Within r2SCAN, MgZrIn6 in P4/mmm is found to have a Zr quadrupolar coupling constant CQ (absolute value) of 1.46 MHz and a highest nuclear quadrupole resonance frequency of zirconium of 0.437 MHz.

CuAsO3 in R-3 was studied in r2SCAN, where its As quadrupolar coupling constant CQ (absolute value) equals 13.8 MHz, its highest nuclear quadrupole resonance frequency of arsenic equals 6.89 MHz, its electric field gradient Vzz at O equals -11.4 ×10²¹ V/m², its O quadrupolar asymmetry parameter ηQ equals 0.76, its O quadrupolar coupling constant CQ (absolute value) equals 7.05 MHz and its highest nuclear quadrupole resonance frequency of oxygen equals 1.94 MHz.

TiNbS4 in #10 was studied in r2SCAN+rVV10, where its Nb quadrupolar coupling constant CQ (absolute value) equals 44.5 MHz and its highest nuclear quadrupole resonance frequency of niobium equals 7.40 MHz.

CaMg4Cu in #51 was studied in r2SCAN, where its Cu quadrupolar coupling constant CQ (absolute value) equals 5.23 MHz and its highest nuclear quadrupole resonance frequency of copper equals 2.83 MHz.

Within r2SCAN+rVV10, SrLa2Se4 in #122 is found to have a La quadrupolar coupling constant CQ (absolute value) of 31.1 MHz, a highest nuclear quadrupole resonance frequency of lanthanum of 6.47 MHz, an electric field gradient Vzz at Se of -3.26 ×10²¹ V/m² and a Se quadrupolar asymmetry parameter ηQ of 0.74.

Sr2Pt4GaSn3 in #115 was studied in r2SCAN, where its Ga quadrupolar coupling constant CQ (absolute value) equals 5.43 MHz and its highest nuclear quadrupole resonance frequency of gallium equals 2.72 MHz.

Ti5As3N in #193 was studied in r2SCAN, where its N quadrupolar coupling constant CQ (absolute value) equals 0.376 MHz and its highest nuclear quadrupole resonance frequency of nitrogen equals 0.282 MHz.

ordered K0.5Li0.5CuSe in #164 was studied in r2SCAN, where its Li quadrupolar coupling constant CQ (absolute value) equals 0.017 MHz, its highest nuclear quadrupole resonance frequency of lithium equals 0.009 MHz, its electric field gradient Vzz at Cu equals 6.96 ×10²¹ V/m², its Cu quadrupolar asymmetry parameter ηQ equals 0.00, its Cu quadrupolar coupling constant CQ (absolute value) equals 37.0 MHz and its highest nuclear quadrupole resonance frequency of copper equals 18.5 MHz.

Within r2SCAN, ordered Hf0.5Zr0.5Si2 in #38 is found to have a Zr quadrupolar coupling constant CQ (absolute value) of 4.72 MHz and a highest nuclear quadrupole resonance frequency of zirconium of 1.42 MHz.

SbHSF10 in P21/c was studied in r2SCAN+rVV10, where its H quadrupolar coupling constant CQ (absolute value) equals 0.259 MHz, its highest nuclear quadrupole resonance frequency of hydrogen equals 0.195 MHz, its electric field gradient Vzz at S equals -23.1 ×10²¹ V/m², its S quadrupolar asymmetry parameter ηQ equals 0.01, its S quadrupolar coupling constant CQ (absolute value) equals 38.7 MHz and its highest nuclear quadrupole resonance frequency of sulfur equals 19.3 MHz.

Ca2Pt4CuSn3 in #115 was studied in r2SCAN, where its Cu quadrupolar coupling constant CQ (absolute value) equals 3.49 MHz and its highest nuclear quadrupole resonance frequency of copper equals 1.75 MHz.

Within r2SCAN+rVV10, LaSbTe in Pnma is found to have a Sb quadrupolar coupling constant CQ (absolute value) of 540 MHz, a highest nuclear quadrupole resonance frequency of antimony of 160 MHz, an electric field gradient Vzz at Te of 3.80 ×10²¹ V/m² and a Te quadrupolar asymmetry parameter ηQ of 0.86.

Pd7InSb2As2 in #139 was studied in r2SCAN, where its As quadrupolar coupling constant CQ (absolute value) equals 78.5 MHz and its highest nuclear quadrupole resonance frequency of arsenic equals 39.2 MHz.

La8RuIrPd2 in #10 was studied in r2SCAN, where its Pd quadrupolar coupling constant CQ (absolute value) equals 270 MHz and its highest nuclear quadrupole resonance frequency of palladium equals 77.4 MHz.

Ag4Ga2Al in #2 was studied in r2SCAN, where its Al quadrupolar coupling constant CQ (absolute value) equals 4.09 MHz and its highest nuclear quadrupole resonance frequency of aluminum equals 1.11 MHz.

Sr2ZnAs in #38 was studied in r2SCAN+rVV10, where its As quadrupolar coupling constant CQ (absolute value) equals 59.7 MHz and its highest nuclear quadrupole resonance frequency of arsenic equals 30.7 MHz.

Rb4KReO6 in #12 was studied in r2SCAN, where its Re quadrupolar coupling constant CQ (absolute value) equals 214 MHz and its highest nuclear quadrupole resonance frequency of rhenium equals 61.6 MHz.

ZnGa in #123 was studied in r2SCAN, where its Ga quadrupolar coupling constant CQ (absolute value) equals 1.93 MHz and its highest nuclear quadrupole resonance frequency of gallium equals 0.966 MHz.

Within r2SCAN, Bi2MgSnO6 in #14 is found to have a Mg quadrupolar coupling constant CQ (absolute value) of 1.93 MHz, a highest nuclear quadrupole resonance frequency of magnesium of 0.519 MHz, an electric field gradient Vzz at Sn of 1.72 ×10²¹ V/m² and a Sn quadrupolar asymmetry parameter ηQ of 0.88.

Within r2SCAN, LaAgZnGa2 in #119 is found to have a Ga quadrupolar coupling constant CQ (absolute value) of 8.36 MHz and a highest nuclear quadrupole resonance frequency of gallium of 4.19 MHz.

Within r2SCAN, CaRu2Ga2B in #123 is found to have a Ru quadrupolar coupling constant CQ (absolute value) of 89.1 MHz, a highest nuclear quadrupole resonance frequency of ruthenium of 24.1 MHz, an electric field gradient Vzz at Ga of -2.14 ×10²¹ V/m², a Ga quadrupolar asymmetry parameter ηQ of 0.00, a Ga quadrupolar coupling constant CQ (absolute value) of 8.84 MHz and a highest nuclear quadrupole resonance frequency of gallium of 4.42 MHz.

Within r2SCAN, TiPd2CuAu in #11 is found to have a Cu quadrupolar coupling constant CQ (absolute value) of 8.83 MHz and a highest nuclear quadrupole resonance frequency of copper of 4.48 MHz.

BaCu2Si in #63 was studied in r2SCAN, where its Cu quadrupolar coupling constant CQ (absolute value) equals 20.1 MHz, its highest nuclear quadrupole resonance frequency of copper equals 10.2 MHz, its electric field gradient Vzz at Si equals 1.20 ×10²¹ V/m² and its Si quadrupolar asymmetry parameter ηQ equals 0.01.

CuMn2O6 in #162 was studied in r2SCAN+U+rVV10, where its Mn quadrupolar coupling constant CQ (absolute value) equals 21.3 MHz, its highest nuclear quadrupole resonance frequency of manganese equals 6.40 MHz, its electric field gradient Vzz at O equals -0.83 ×10²¹ V/m², its O quadrupolar asymmetry parameter ηQ equals 0.05, its O quadrupolar coupling constant CQ (absolute value) equals 0.513 MHz and its highest nuclear quadrupole resonance frequency of oxygen equals 0.154 MHz.